DFT results

Formula; System; Theory; Remark; Core-level Ru 3d5/2 binding energy (from the Fermi level, calibrated to one measured line) [eV]; Core-level Ru 3d5/2 binding-energy shift (relative to the substrate's own line) [eV]; Initial-state part of the Ru 3d5/2 shift (relative to the substrate's own line) [eV]; Final-state (screening) part of the Ru 3d5/2 shift (relative to the substrate's own line) [eV]
uncovered (0001) face of ruthenium; "surface Ru atom (bonded to 9 Ru, and to C of the adsorbate; 0.1 Å above the adsorbate-free surface's top heavy atom; one of 2 alike) beside intact adsorbed RuCpEt(CO)2, coverage 0.99 × 10¹⁴ cm⁻²"; r2SCAN ΔSCF on r2SCAN+rVV10 geometries; "its lab check passed, but had no case like this; at best metastable, as a reacted form is lower"; 279.70; -0.30; -0.27; -0.03